Simulation summary

At the transition-state theory on optB88-vdW//r2SCAN+rVV10 (no better than guessing on published processes) level, the initial uptake of dicarbonyl(methylcyclopentadienyl)(nitrosyl)molybdenum after the inhibitor acetic acid (100 Pa; a layer with a one-molecule gap in each cell wherever it stays) on bare Mo(110) against amorphous Si3N4 having 4.3 NH2 and 4.3 NH sites per nm² (gas-phase precursor at a pressure of 10 Pa) (remark: r2SCAN+rVV10 missed its lab check on sticking probabilities; first steps on ideal surfaces, not a film's selectivity; one patch of a glass that a learned potential made; the slab has a lower form; this approach missed its lab check on selectivity) shows a log10 of the uptake rate on Mo(110) over that on Si3N4 (150 °C) of 12.8.